DFT results

We ran r2SCAN on an O atom (neighbours Zn at 2.00 Å (which has 4 O), Zn at 2.05 Å (4 O), In at 2.11 Å (6 O), In at 2.15 Å (5 O)) in amorphous InGaZnO4 of low density (4.75 g/cm³) (defect-free, quenched sample 6) (remark: not checked against measurements; a learned potential made the glass) and found that its initial-state O 1s core-level binding energy shift relative to the O average in the defect-free film is -0.12 eV.